Simulation summary

Cs2Li2P2Se6 [C2/m]
functional: r2SCAN+rVV10
cesium electric field gradient (V_zz): 7.50 ×10²¹ V/m²
EFG asymmetry (Cs): 0.31
magnitude of the Cs quadrupole coupling constant: 0.622 MHz
highest NQR transition frequency for Cs: 0.132 MHz
lithium electric field gradient (V_zz): 0.157 ×10²¹ V/m²
EFG asymmetry (Li): 0.80

SiP2O7 [P63/m]
functional: r²SCAN
silicon electric field gradient (V_zz): 0.173 ×10²¹ V/m²
EFG asymmetry (Si): 0.00
phosphorus electric field gradient (V_zz): 4.39 ×10²¹ V/m²
EFG asymmetry (P): 0.00

triclinic CoAgO3 [P-1]
functional: r2SCAN+U
silver electric field gradient (V_zz): -8.81 ×10²¹ V/m²
EFG asymmetry (Ag): 0.42
cobalt electric field gradient (V_zz): -2.55 ×10²¹ V/m²
EFG asymmetry (Co): 0.26
magnitude of the Co quadrupole coupling constant: 25.9 MHz
highest NQR transition frequency for Co: 5.51 MHz

tetragonal Al3Pd4MgSr2 [P-4m2]
functional: r²SCAN
strontium electric field gradient (V_zz): -1.41 ×10²¹ V/m²
EFG asymmetry (Sr): 0.63
magnitude of the Sr quadrupole coupling constant: 10.4 MHz
highest NQR transition frequency for Sr: 1.68 MHz
magnesium electric field gradient (V_zz): 1.13 ×10²¹ V/m²
EFG asymmetry (Mg): 0.00

Hf3GaC [Cmcm]
functional: r²SCAN
gallium electric field gradient (V_zz): 7.73 ×10²¹ V/m²
EFG asymmetry (Ga): 0.58
magnitude of the Ga quadrupole coupling constant: 32.0 MHz
highest NQR transition frequency for Ga: 16.9 MHz
carbon electric field gradient (V_zz): -0.16 ×10²¹ V/m²
EFG asymmetry (C): 0.40

orthorhombic Ga5MnSc6 [Immm]
functional: r²SCAN
manganese electric field gradient (V_zz): 3.54 ×10²¹ V/m²
EFG asymmetry (Mn): 0.20
magnitude of the Mn quadrupole coupling constant: 28.2 MHz
highest NQR transition frequency for Mn: 8.40 MHz

Ba6Pd2Ag [P-31m]
functional: r²SCAN
barium electric field gradient (V_zz): -6.11 ×10²¹ V/m²
EFG asymmetry (Ba): 0.90
magnitude of the Ba quadrupole coupling constant: 34.9 MHz
highest NQR transition frequency for Ba: 19.7 MHz
palladium electric field gradient (V_zz): -0.44 ×10²¹ V/m²
EFG asymmetry (Pd): 0.00

orthorhombic InCo2NaF8 [Cmmm]
functional: r2SCAN+U
sodium electric field gradient (V_zz): -0.90 ×10²¹ V/m²
EFG asymmetry (Na): 0.44
magnitude of the Na quadrupole coupling constant: 2.27 MHz
highest NQR transition frequency for Na: 1.17 MHz
cobalt electric field gradient (V_zz): -9.41 ×10²¹ V/m²
EFG asymmetry (Co): 0.07